Computed values

| compound | symmetry | theory | result |
|---|---|---|---|
| Cs3Ho2Br9 | R-3c | r2SCAN+rVV10 | electron density of states mass 3.8 m_e; effective density of conduction states at 300 K 1.9e+20 per cm³; distance to the next conduction band 0.00 eV; hole mass 2.0 m_e; hole density of states mass 1.7 m_e; effective density of valence states at 300 K 5.5e+19 per cm³ |
| AuRhTeO6 | P-31c | DFT (r2SCAN) | electron density of states mass 5.0 m_e; effective density of conduction states at 300 K 2.8e+20 per cm³; distance to the next conduction band of its spin 0.04 eV; hole mass 1.4 m_e; hole density of states mass 3.7 m_e; effective density of valence states at 300 K 1.8e+20 per cm³ |
| C6H18B10O2 | P-1 | r2SCAN+rVV10 | electron density of states mass 6.9 m_e; effective density of conduction states at 300 K 4.6e+20 per cm³; distance to the next conduction band 0.01 eV; hole density of states mass 18 m_e; effective density of valence states at 300 K 1.9e+21 per cm³; distance to the next valence band 0.04 eV |
| K2NpGeSe4 | P2/m | r2SCAN+rVV10 | electron density of states mass 13 m_e; effective density of conduction states at 300 K 1.2e+21 per cm³; distance to the next conduction band of its spin 0.00 eV; hole mass 1.0 m_e; hole density of states mass 3.0 m_e; effective density of valence states at 300 K 1.3e+20 per cm³ |
| NH4AlCl4 | I41/a | r2SCAN+rVV10 | electron density of states mass 0.43 m_e; effective density of conduction states at 300 K 7.2e+18 per cm³; distance to the next conduction band 1.76 eV; hole mass 8.2 m_e; hole density of states mass 14 m_e; effective density of valence states at 300 K 1.3e+21 per cm³ |
| C5H11Cl2O3V | P-1 | r2SCAN+rVV10 | electron density of states mass 12 m_e; effective density of conduction states at 300 K 1.1e+21 per cm³; distance to the next conduction band 0.11 eV; hole mass 16 m_e; hole density of states mass 16 m_e; effective density of valence states at 300 K 1.5e+21 per cm³ |
| LiCd2IO6 | R-3 | DFT (r2SCAN) | electron density of states mass 0.33 m_e; effective density of conduction states at 300 K 4.8e+18 per cm³; distance to the next conduction band 2.76 eV; hole mass 2.8 m_e; hole density of states mass 4.3 m_e; effective density of valence states at 300 K 2.3e+20 per cm³ |
| CsNiCr2O8 | P-1 | r2SCAN+U | electron density of states mass 9.5 m_e; effective density of conduction states at 300 K 7.3e+20 per cm³; distance to the next conduction band of its spin 1.97 eV; distance to the conduction bottom of the other spin 1.40 eV; hole mass 3.7 m_e; hole density of states mass 3.4 m_e |
| C17H20ClN | P21 | r2SCAN+rVV10 | electron density of states mass 5.4 m_e; effective density of conduction states at 300 K 3.1e+20 per cm³; distance to the next conduction band 0.00 eV; hole density of states mass 22 m_e; effective density of valence states at 300 K 2.6e+21 per cm³; distance to the next valence band 0.00 eV |
| LuPaO4 | P4/mmm | DFT (r2SCAN) | electron density of states mass 1.6 m_e; effective density of conduction states at 300 K 4.9e+19 per cm³; distance to the next conduction band 0.40 eV; hole mass 1.0 m_e; hole density of states mass 1.2 m_e; effective density of valence states at 300 K 3.2e+19 per cm³ |
| Sr3WO6 | P21/c | DFT (r2SCAN) | electron density of states mass 1.1 m_e; effective density of conduction states at 300 K 3.1e+19 per cm³; distance to the next conduction band 0.00 eV; hole mass 5.3 m_e; hole density of states mass 12 m_e; effective density of valence states at 300 K 1e+21 per cm³ |
| MnPO4 | C2/c | r2SCAN+U | electron density of states mass 1.5 m_e; effective density of conduction states at 300 K 4.8e+19 per cm³; distance to the next conduction band of its spin 0.73 eV; distance to the conduction bottom of the other spin 1.90 eV; hole mass 2.8 m_e; hole density of states mass 2.7 m_e |
| LiSiS2 | P2/m | DFT (r2SCAN) | electron density of states mass 1.2 m_e; effective density of conduction states at 300 K 3.5e+19 per cm³; distance to the next conduction band 0.04 eV; hole mass 0.85 m_e; hole density of states mass 3.2 m_e; effective density of valence states at 300 K 1.4e+20 per cm³ |
| Rb3HgPd2F9 | P-3m1 | DFT (r2SCAN) | electron density of states mass 3.0 m_e; effective density of conduction states at 300 K 1.3e+20 per cm³; distance to the next conduction band of its spin 0.39 eV; hole mass 1.6 m_e; hole density of states mass 4.2 m_e; effective density of valence states at 300 K 2.1e+20 per cm³ |
| Fr2RbAlCl6 | Fm-3m | r2SCAN+rVV10 | electron density of states mass 0.37 m_e; effective density of conduction states at 300 K 5.7e+18 per cm³; distance to the next conduction band 0.91 eV; hole mass 4.0 m_e; hole density of states mass 13 m_e; effective density of valence states at 300 K 1.1e+21 per cm³ |
| BaAuPuS3 | Cmcm | DFT (r2SCAN) | electron density of states mass 8.8 m_e; effective density of conduction states at 300 K 6.5e+20 per cm³; distance to the next conduction band of its spin 0.00 eV; distance to the conduction bottom of the other spin 0.61 eV; hole mass 1.2 m_e; hole density of states mass 0.92 m_e |